{"formula": "ScSbS3", "sg": "Pnma", "xc": "r2SCAN+rVV10", "volume [Å³ per atom]": 26.8}